* AcTaO4(010) surface (Cmc21, no. 36): r²SCAN surface formation energy 0.72 J/m²
* NdZnAsO (P4/nmm), (103) surface: r²SCAN (remark: may be polar) surface formation energy 0.94 J/m²
* Cu2ZnSiTe2S2(11-1) surface (C2, no. 5): r²SCAN+rVV10 surface formation energy 0.47 J/m²
* RaVS3(021) surface (Cmc21, no. 36): r²SCAN (remark: may be polar) surface formation energy 0.42 J/m²